First-principles data

At the r2SCAN level, Al₃Tl₂NaF₁₂ in R3̄m, rhombohedral shows a density of 4.96 g/cm³.
According to r2SCAN, YSeO₃F in P2₁/m, monoclinic (remark: elastically unstable) has a density of 3.88 g/cm³.
According to r²SCAN+rVV10, K2InP2S7 in C2/m (remark: elastically unstable) has a density of 2.62 g/cm³.
At the r2SCAN level, SnAlAg₂S₄ in I4̄, tetragonal (remark: elastically unstable) shows a density of 4.27 g/cm³.
According to r2SCAN, Sc3Ag2Zn3 in P-62m has a density of 5.99 g/cm³.
At the r2SCAN level, Zr2SiP3 in P-4m2 shows a density of 4.97 g/cm³.
According to r2SCAN, Y₃SbS₆ in Cmc2₁, orthorhombic has a density of 4.01 g/cm³.
According to r2SCAN, Rh₃Mn₂V in Pmmm, orthorhombic has a density of 9.48 g/cm³.
At the r2SCAN level, Au₃Ni₅ in Cmmm, orthorhombic shows a density of 13.9 g/cm³.
At the r2SCAN level, Al₆NiGe₂ in P6̄2m, hexagonal (remark: elastically unstable) shows a density of 4.25 g/cm³.
According to r2SCAN, Al₁₆Ir₇Hf₆ in Fm3̄m, cubic has a density of 10.3 g/cm³.
At the r²SCAN+rVV10 level, Sn₂Ba₃O₇ in Cmmm, orthorhombic shows a density of 6.86 g/cm³.